GFN1-xTB (tight binding) gives SiGe3 (P-6m2) (uniaxially strained by -1% along [1-100]) (remark: without LO-TO splitting) a highest-frequency Γ mode without LO–TO splitting of 371 cm^-1.